First-principles data

δ-Pd2Al3 [P-3m1] ((11-20) in-plane biaxial strain of +2%, no out-of-plane cell relaxation) was studied in DFT-PBEsol (remark: without LO-TO splitting), where its top zone-centre optical mode equals 310 1/cm.